{"compound": "Ge3Si3C2", "space_group": "Pmm2", "system": "at 1.5 GPa", "method": "DFT-PBEsol", "computed E_gap [eV]": 0.00}
{"compound": "intermetallic CaMgAu₂Ga", "space_group": "F222, no. 22", "method": "HSEsol", "computed E_gap [eV]": 0.00}